Task: estimate the r²SCAN+rVV10 with HSE06 band edges result for an orthorhombic Ca₃SiO (100)/tetragonal Ga₂AsP (100) [zincblende (110)] stack.
Answer: valence offset (film less substrate) 0.500 eV and conduction offset (film less substrate) -0.706 eV

Q: What does r²SCAN+rVV10 give for a tetragonal TiAl₃ (112)/TaN (101̄1) [P6̄2m] junction?
A: The work of separation is 3.04 J/m², the shortest distance across is 1.86 Å and the contact potential is 0.0949 eV.

Q: What does r²SCAN with hybrid band edges give for the a-Al₀.₉Sn₀.₁O₀.₉₄N₀.₄/GaN insulator-semiconductor interface (remark: a learned potential made the glass; this method failed a lab check: barrier for electrons)?
A: The electron barrier is 0.675 eV.

Task: estimate the r²SCAN+rVV10 result for a cubic TiNiSn (110)/cubic CdS (110) junction.
Answer: work of separation 2.12 J/m², shortest distance across 2.23 Å and interface dipole -0.285 eV

Q: What does r²SCAN+rVV10 give for a tetragonal TaO₂ (110)/cubic GeTe (111) junction (remark: this method failed a lab check: work of separation)?
A: The work of separation is 0.918 J/m².

Q: What does r²SCAN+rVV10 give for the (110) surface of chalcopyrite BeSiAs2 (I-42d)?
A: The ionization potential is 5.45 eV.

Q: What does r²SCAN+rVV10 with HSE06 band edges give for the 2D heterostructure ZrS₃/GaGeTe (remark: this method failed a lab check: barrier for holes)?
A: The hole barrier from the lower sheet into the upper is 1.20 eV.

Task: estimate the r²SCAN+rVV10 result for a tetragonal MnGa (001)/cubic TaN (100) junction.
Answer: work of separation 2.70 J/m² and shortest distance across 1.98 Å